crystal, symmetry, system, functional, result
Ba3BiAs4, "Immm, orthorhombic", +2.25% uniaxial strain parallel to [001], PBEsol, volume per atom 33.0 Å³/atom
Mg3Pb4S3Se4, "R3m, rhombohedral", "[11-20], [0001] shear strain component = +1.12%", PBEsol, strain energy E_s 0.402 meV/atom; shear stress component 0.487 GPa
NbMn2Te6, "C2/m, monoclinic", "biaxial ε_∥ = +1.6%, (010) plane", rVV10, volume per atom 27.4 Å³/atom
IrCuHgGa, "I-4m2, tetragonal", -, HSE06, calculated VBM–CBM gap 0.00 eV
FeWCl7, "P1, triclinic", -, TPSSh, magnetization M 0.33 μB per atom
AuIn3P2Te2, "P-4m2, tetragonal", -, N12, C44 30.13 GPa; Poisson's ratio (Voigt–Reuss–Hill average) 0.324; longitudinal wave velocity of the polycrystalline aggregate 3.747 km/s; S-wave velocity of the polycrystalline material 1.911 km/s; Debye temperature from elastic constants 208.1 K
SrMgO4, "C2, monoclinic", "+1.5% (100) biaxial strain, out-of-plane dimension fixed", WC, conduction-band effective mass 1.29 m0
Zr3Nb3Ge2Si, "P-62m, hexagonal", -, SevenNet-0 (machine-learned potential), enthalpy of formation -0.50 eV/atom
NiAg4, "I4/mmm, tetragonal", -, EAM (force field), softest optical mode frequency at q = 0 (negative if unstable) 68.90 1/cm
Sc7BiO4S8, "I4mm, tetragonal", -, SevenNet-l3i5 (machine-learned potential), volume per atom 17.9 Å³/atom
La2Li3AlGe4, "P-4m2, tetragonal", -, PET-OMat-S (machine-learned potential), volume per atom 19.6 Å³/atom
Ni2Ge, P-62m, -, r²SCAN, lattice parameter a 6.480 Å; unit-cell edge length c 2.893 Å; mass density 8.998 g cm⁻³; average nearest-neighbour interatomic distance 2.367 Å; minimum first-shell distance around Ge 2.325 Å; largest Ge–ligand distance in the first coordination shell 2.497 Å